ordered Si0.5Ge0.125Sn0.375 (space group Cm) (-1.2% biaxial strain in the (001) plane) was studied in PET-OMat-S (machine-learned potential), where its elastic strain energy equals 2.086 meV atom⁻¹ and its average in-plane stress (tensile positive) equals -1.110 GPa.